Calculated properties

Calculations on an In atom (with a share of the trapped electrons; neighbours O at 2.07, 2.10 and 2.11 Å; nearest metal In at 2.86 Å; 4.0 Å from the defect) at an O vacancy holding one H (charge -1; as H on metal; the missing O was bonded to 1 In and 2 Ga; nearest metals Ga at 1.9 Å, In at 2.0 Å, Ga at 2.7 Å, Zn at 3.1 Å and Zn at 3.3 Å) in amorphous multicomponent oxide with In, Ga and Zn cations in a mole ratio of 2:1:1 with HSE06 on r²SCAN geometries (remark: such values missed their lab check, which had only other elements; a learned potential made the glass; it may ionize in a larger cell; metals trap two of the electrons, and in HSE06 such forms are almost never as stable as charge +1) yield a ¹¹⁵In quadrupole coupling C_Q (eQV_zz/h) of 223 MHz and an electric field gradient asymmetry parameter of 0.68. With r2SCAN, we obtain for an In atom (neighbours O at 2.12, 2.14, 2.20 and 2.38 Å; H at 1.74 Å; nearest metal Zn at 3.10 Å; 1.74 Å from the defect) at an O vacancy holding one H (charge -1; as H on metal; the missing O was bonded to 3 In; nearest metals In at 2.1 Å, In at 2.1 Å, In at 2.2 Å, Ga at 3.3 Å and In at 3.3 Å) in amorphous multicomponent oxide with In, Ga and Zn cations in a mole ratio of 2:1:2 (remark: such values missed their lab check, which had only other elements; a learned potential made the glass; metals trap two of the electrons, and in HSE06 such forms are almost never as stable as charge +1) a ¹¹⁵In quadrupole coupling C_Q (eQV_zz/h) of 259 MHz and an electric field gradient asymmetry parameter of 0.85. Calculations on an In atom (bonded to 6 O; 2.72 Å from the defect) at interstitial H (charge -1; as a hydroxyl; nearest metals Zn at 2.5 Å, Zn at 2.6 Å, In at 2.7 Å, In at 2.9 Å and Zn at 2.9 Å) in amorphous multicomponent oxide with In, Ga and Zn cations in a mole ratio of 2:1:3 with LAK on r²SCAN geometries (remark: such values missed their lab check, which had only other elements; a learned potential made the glass; it may ionize in a larger cell; metals trap two of the electrons, and in HSE06 such forms are almost never as stable as charge +1) yield a ¹¹⁵In quadrupole coupling C_Q (eQV_zz/h) of -221 MHz. Calculations on an In atom (bonded to 5 O; 3.45 Å from the defect) at interstitial H (charge -1; as H on metal; nearest metals In at 1.8 Å, In at 1.9 Å, In at 2.8 Å, In at 2.9 Å and In at 3.5 Å) in amorphous In2O3 (a-In2O3) with LAK on r²SCAN geometries (remark: such values missed their lab check, which had only other elements; a learned potential made the glass; usually not the lowest form at this charge) yield a ¹¹⁵In quadrupole coupling C_Q (eQV_zz/h) of -132 MHz. With LAK on r²SCAN geometries, we obtain for an In atom (bonded to 5 O; 3.76 Å from the defect) at an O vacancy holding one H (charge +1; as H on metal; the missing O was bonded to 2 In and 1 Ga; nearest metals In at 2.0 Å, In at 2.4 Å, Ga at 2.4 Å, Ga at 3.2 Å and Zn at 3.5 Å) in amorphous In-Ga-Zn oxide (In:Ga:Zn = 3:1:2) (remark: such values missed their lab check, which had only other elements; a learned potential made the glass) a ¹¹⁵In quadrupole coupling C_Q (eQV_zz/h) of -322 MHz. Calculations on an In atom (bonded to 6 O at 2.06 to 2.56 Å) in amorphous InGaZnO4 (cooled at 270 K/ps) (defect-free, quenched sample 3) with LAK on r²SCAN geometries (remark: such values missed their lab check, which had only other elements; a learned potential made the glass) yield a ¹¹⁵In quadrupole coupling C_Q (eQV_zz/h) of 38 MHz. With LAK on r²SCAN geometries, we obtain for an In atom (bonded to 6 O; 3.96 Å from the defect) at interstitial H (charge -1; as H on metal; nearest metals Zn at 1.7 Å, In at 1.9 Å, Zn at 2.5 Å, Zn at 3.2 Å and In at 3.3 Å) in non-crystalline In-Zn oxide of metal composition In:Zn = 1:1 (remark: such values missed their lab check, which had only other elements; a learned potential made the glass; usually not the lowest form at this charge) a ¹¹⁵In quadrupole coupling C_Q (eQV_zz/h) of -158 MHz. Calculations on an In atom (neighbours O at 2.03, 2.12, 2.14, 2.16, 2.26 and 2.59 Å; nearest metal Ga at 3.24 Å; 2.59 Å from the defect) at interstitial H (charge +1; as a hydroxyl; nearest metals In at 2.5 Å, Ga at 2.5 Å, In at 2.6 Å, Ga at 3.0 Å and Ga at 3.0 Å) in amorphous multicomponent oxide with In, Ga and Zn cations in a mole ratio of 1:2:1 with r2SCAN (remark: such values missed their lab check, which had only other elements; a learned potential made the glass; includes a lasting rearrangement of the glass) yield a ¹¹⁵In quadrupole coupling C_Q (eQV_zz/h) of -276 MHz and an electric field gradient asymmetry parameter of 0.55. With LAK on r²SCAN geometries, we obtain for an In atom (bonded to 6 O; to 5 O without the defect; 2.57 Å from the defect) at interstitial H (charge -1; as a hydroxyl; nearest metals Ga at 2.4 Å, In at 2.6 Å, In at 2.7 Å, Ga at 2.8 Å and Ga at 2.9 Å) in non-crystalline In-Ga oxide of metal composition In:Ga = 1:1 (remark: such values missed their lab check, which had only other elements; a learned potential made the glass; the structure isn't a minimum in HSE06; metals trap two of the electrons, and in HSE06 such forms are almost never as stable as charge +1; includes a lasting rearrangement of the glass) a ¹¹⁵In quadrupole coupling C_Q (eQV_zz/h) of -102 MHz. With HSE06 on r²SCAN geometries, we obtain for an In atom (neighbours O at 2.05, 2.13, 2.14 and 2.34 Å; H at 1.77 Å; nearest metal Ga at 3.16 Å; 1.77 Å from the defect) at an O vacancy holding two H (charge 0; as two H on metals; the missing O was bonded to 3 In; nearest metals In at 2.0 Å, In at 2.2 Å, In at 2.3 Å, Ga at 3.0 Å and Zn at 3.1 Å) in amorphous multicomponent oxide with In, Ga and Zn cations in a mole ratio of 4:2:3 (remark: such values missed their lab check, which had only other elements; a learned potential made the glass) a ¹¹⁵In quadrupole coupling C_Q (eQV_zz/h) of -149 MHz and an electric field gradient asymmetry parameter of 0.46. With r2SCAN, we obtain for an In atom (bonded to 5 O at 2.03 to 2.34 Å) in amorphous multicomponent oxide with In, Ga and Zn cations in a mole ratio of 3:2:1 (defect-free, quenched sample 1) (remark: such values missed their lab check, which had only other elements; a learned potential made the glass) a ¹¹⁵In quadrupole coupling C_Q (eQV_zz/h) of 179 MHz and an electric field gradient asymmetry parameter of 0.30. With r2SCAN, we obtain for an In atom (bonded to 5 O at 2.06 to 2.20 Å) (the lower in coupling of 2 such) in amorphous multicomponent oxide with In, Ga and Zn cations in a mole ratio of 2:2:1 (defect-free, quenched sample 5) (remark: such values missed their lab check, which had only other elements; a learned potential made the glass) a ¹¹⁵In quadrupole coupling C_Q (eQV_zz/h) of -187 MHz and an electric field gradient asymmetry parameter of 0.85. With r2SCAN, we obtain for an In atom (with a share of the trapped electrons; neighbours O at 2.16, 2.17 and 2.20 Å; nearest metal In at 3.33 Å; 1.71 Å from the defect) at an O vacancy (charge 0; the missing O was bonded to 3 In; nearest metals In at 1.7 Å, In at 1.8 Å, In at 2.8 Å, In at 3.3 Å and In at 3.7 Å) in non-crystalline In-Zn oxide of metal composition In:Zn = 2:1 (remark: such values missed their lab check, which had only other elements; a learned potential made the glass) a ¹¹⁵In quadrupole coupling C_Q (eQV_zz/h) of -150 MHz and an electric field gradient asymmetry parameter of 0.62. With r2SCAN, we obtain for an In atom (bonded to 5 O at 2.05 to 2.24 Å) in non-crystalline In-Ga oxide of metal composition In:Ga = 3:1 (defect-free, quenched sample 2) (remark: such values missed their lab check, which had only other elements; a learned potential made the glass) a ¹¹⁵In quadrupole coupling C_Q (eQV_zz/h) of -216 MHz and an electric field gradient asymmetry parameter of 0.77. Calculations on an In atom (with a share of the trapped electrons; neighbours O at 2.20, 2.20, 2.22 and 2.40 Å; nearest metal Ga at 2.91 Å; 1.76 Å from the defect) at an O vacancy (charge 0; the missing O was bonded to 1 In and 3 Ga; nearest metals In at 1.8 Å, Ga at 1.9 Å, Ga at 2.3 Å, Ga at 2.3 Å and Ga at 3.2 Å) in non-crystalline In-Ga oxide of metal composition In:Ga = 1:2 with LAK on r²SCAN geometries (remark: such values missed their lab check, which had only other elements; a learned potential made the glass) yield a ¹¹⁵In quadrupole coupling C_Q (eQV_zz/h) of 359 MHz and an electric field gradient asymmetry parameter of 0.83. Calculations on an In atom (bonded to 6 O at 2.13 to 2.38 Å) in amorphous multicomponent oxide with In, Ga and Zn cations in a mole ratio of 5:1:3 (defect-free, quenched sample 1) with HSE06 on r²SCAN geometries (remark: such values missed their lab check, which had only other elements; a learned potential made the glass) yield a ¹¹⁵In quadrupole coupling C_Q (eQV_zz/h) of 197 MHz. With r2SCAN, we obtain for an In atom (with a share of the trapped electrons; neighbours O at 2.15, 2.21, 2.24, 2.27 and 2.42 Å; nearest metal In at 3.20 Å; 1.81 Å from the defect) at an O vacancy (charge 0; the missing O was bonded to 3 In; nearest metals In at 1.8 Å, In at 1.8 Å, In at 3.0 Å, In at 3.2 Å and In at 3.5 Å) in amorphous In-Ga-Zn oxide (In:Ga:Zn = 10:1:1) (remark: such values missed their lab check, which had only other elements; a learned potential made the glass) a ¹¹⁵In quadrupole coupling C_Q (eQV_zz/h) of -153 MHz and an electric field gradient asymmetry parameter of 0.12. With LAK on r²SCAN geometries, we obtain for an In atom (bonded to 5 O; 3.65 Å from the defect) at an O vacancy holding one H (charge +1; as H on metal; the missing O was bonded to 4 In; nearest metals In at 2.0 Å, In at 2.2 Å, In at 2.8 Å, In at 3.0 Å and In at 3.6 Å) in amorphous In-Zn oxide (In:Zn = 5:1) (remark: such values missed their lab check, which had only other elements; a learned potential made the glass) a ¹¹⁵In quadrupole coupling C_Q (eQV_zz/h) of 198 MHz. With r2SCAN, we obtain for an In atom (bonded to 6 O at 2.05 to 2.39 Å) in amorphous multicomponent oxide with In, Ga and Zn cations in a mole ratio of 4:1:1 (defect-free, quenched sample 4) (remark: such values missed their lab check, which had only other elements; a learned potential made the glass) a ¹¹⁵In quadrupole coupling C_Q (eQV_zz/h) of -227 MHz and an electric field gradient asymmetry parameter of 0.15. With r²SCAN with semicore states, we obtain for an In atom (bonded to 5 O at 2.03 to 2.46 Å) in non-crystalline In-Ga oxide of metal composition In:Ga = 2:1 (defect-free, quenched sample 1) (remark: such values missed their lab check, which had only other elements; a learned potential made the glass) a ¹¹⁵In quadrupole coupling C_Q (eQV_zz/h) of 209 MHz. With LAK on r²SCAN geometries, we obtain for an In atom (neighbours O at 2.14, 2.22, 2.27, 2.37 and 2.45 Å; H at 1.81 Å; nearest metal Zn at 3.09 Å; 1.81 Å from the defect) at an O vacancy holding one H (charge -1; as H on metal; the missing O was bonded to 2 In and 2 Zn; nearest metals Zn at 1.6 Å, In at 1.9 Å, Zn at 2.3 Å, In at 2.8 Å and Zn at 3.5 Å) in amorphous multicomponent oxide with In, Ga and Zn cations in a mole ratio of 1:1:2 (remark: such values missed their lab check, which had only other elements; a learned potential made the glass; metals trap two of the electrons, and in HSE06 such forms are almost never as stable as charge +1) a ¹¹⁵In quadrupole coupling C_Q (eQV_zz/h) of -321 MHz and an electric field gradient asymmetry parameter of 0.83. With HSE06 on r²SCAN geometries, we obtain for an In atom (with a share of the trapped electrons; neighbours O at 2.07, 2.14 and 2.23 Å; nearest metal Zn at 2.59 Å; 2.91 Å from the defect) at interstitial H (charge -1; as a hydroxyl; nearest metals Zn at 2.4 Å, Zn at 2.7 Å, In at 2.7 Å, In at 2.7 Å and In at 2.8 Å) in amorphous In-Ga-Zn oxide (In:Ga:Zn = 1:3:6) (remark: such values missed their lab check, which had only other elements; a learned potential made the glass; metals trap two of the electrons, and in HSE06 such forms are almost never as stable as charge +1; includes a lasting rearrangement of the glass) a ¹¹⁵In quadrupole coupling C_Q (eQV_zz/h) of 318 MHz and an electric field gradient asymmetry parameter of 0.77. With r²SCAN with semicore states, we obtain for an In atom (bonded to 5 O at 2.02 to 2.27 Å) in amorphous multicomponent oxide with In, Ga and Zn cations in a mole ratio of 1:3:2 (defect-free, quenched sample 5) (remark: such values missed their lab check, which had only other elements; a learned potential made the glass) a ¹¹⁵In quadrupole coupling C_Q (eQV_zz/h) of -336 MHz. Calculations on an In atom (bonded to 5 O; 3.46 Å from the defect) at interstitial H (charge -1; as a hydroxyl; nearest metals Zn at 2.5 Å, Zn at 2.5 Å, Zn at 2.5 Å, Zn at 2.6 Å and Zn at 3.1 Å) in amorphous multicomponent oxide with In, Ga and Zn cations in a mole ratio of 1:1:4 with LAK on r²SCAN geometries (remark: such values missed their lab check, which had only other elements; a learned potential made the glass; metals trap two of the electrons, and in HSE06 such forms are almost never as stable as charge +1) yield a ¹¹⁵In quadrupole coupling C_Q (eQV_zz/h) of 247 MHz. With LAK on r²SCAN geometries, we obtain for an In atom (bonded to 5 O; to 6 O without the defect; 2.45 Å from the defect) at an O vacancy holding two H (charge +2; as one H on metal and a hydroxyl; the missing O was bonded to 2 In and 2 Zn; nearest metals In at 2.0 Å, Zn at 2.2 Å, In at 2.4 Å, Zn at 2.7 Å and Zn at 3.1 Å) in amorphous multicomponent oxide with In, Ga and Zn cations in a mole ratio of 3:1:1 (remark: such values missed their lab check, which had only other elements; a learned potential made the glass) a ¹¹⁵In quadrupole coupling C_Q (eQV_zz/h) of 294 MHz.